Computed values

Q: What does a mean-field microkinetic model on RPBE//rev-vdW-DF2 (worse than guessing on published processes) give for Ru growth on Ru(10-15) by thermal ALD with an EBBDRu/O3/H2 pulse sequence (doses: 10 Pa for 2 s then 100 Pa for 10 s then 100 Pa for 10 s, with 5 s purges, PhEt: ethylbenzene) (remark: this model missed its lab check; every site acts as a step edge in the model; the precursor already loosens a ligand as it lands; the model has no sink for the precursor's carbon, so any that stays limits growth; no growth of Ru; that may be false, as this functional puts deposition too far uphill; a gap in growth may be false, as a full layer can jam in the model)?
A: The net areal density of Ru atoms added per cycle at 200 °C is 0.044 atoms/nm².